Computed values

YFeCo (Imma, No. 74) | SevenNet-l3i5 (machine-learned potential) | mean atomic volume 16.1 Å³/atom
Cs2NaVClF5 (I4mm, No. 107), ferromagnetic | HSEsol | calculated bandgap energy 3.42 eV
Mg4Sn3GeP8 (P1) | PBEsol | hole eff. mass (directional harmonic avg.) 0.343 m0
Mg3PbH2 (Cmcm, No. 63) | SevenNet-l3i5 (machine-learned potential) (remark: doubtful: it relaxed to a cell whose proportions differ from the given one's by over 8%) | shear modulus (VRH average) 13.86 GPa | Young's modulus E in the Hill approximation 36.35 GPa | Voigt-Reuss-Hill Poisson ratio ν_VRH 0.312 | longitudinal acoustic velocity (polycrystalline average) 3.287 km/s | S-wave velocity of the polycrystalline material 1.720 km/s | Debye temperature from elastic constants 224.2 K
LiCd2GaS4 (I-4), +4.5% biaxial strain in the (001) plane | HSE06 | calculated minimum vertical band gap 2.655 eV | hole eff. mass (directional harmonic avg.) 0.546 m0 | strain energy E_s 16.29 meV atom⁻¹ | average in-plane stress (σ_xx + σ_yy)/2 (tensile > 0) 2.487 GPa
Zn2AlNO2 (Cmc2_1, No. 36) | r2SCAN | mean atomic volume 11.3 Å³/atom
beta-BBO (BaB2O4), uniaxially strained by -2% along [0001] | PBEsol | static dielectric constant 8.0; vs experiment: unstrained BaB2O4 (β, R3c): static permittivity = 8.1 (single crystal, along c, unclamped (constant stress))
Hf2Nb2WC5 (R3m, No. 160), R3m chemical order, 10% hetero-pairs | r2SCAN | E_f -0.69 eV atom⁻¹
Cd2SiTe4 (I-42m, No. 121), in the Hg2SiTe4 lattice | DD-r2SCANH | calculated minimum vertical band gap 2.497 eV
RuAg2O2F4 (C2/m, No. 12) | AM05 | mean atomic volume 17.1 Å³/atom
C10H12P2O4 (P-1), at 2 GPa | PBEsol+D3(BJ) | calculated minimum vertical band gap 3.335 eV
Zr4Ag3Pt5Sn4 (P-43m) | HSE06 | density of electronic states g(E) within roughly 0.4 eV on either side of the Fermi level 0.293 states/eV per atom